DFT results

Compound	Space group	System	Method	Result
Mg2Hg3SeTe4	Imm2, #44	-	r2SCAN meta-GGA	hole effective mass mh* harmonically averaged over directions 0.142 m0
intermetallic W2Ta3	Fmmm, #69	in the unit cell of W2Mo3	PET-OMAD-S (machine-learned potential)	lowest Γ-point phonon frequency excluding acoustic modes (imaginary reported as negative) 57.57 cm⁻¹